Simulation summary

As2 Os3 P4 in Pnnm, no. 58; r²SCAN; electronic contribution to the dielectric constant from r2SCAN: 16.79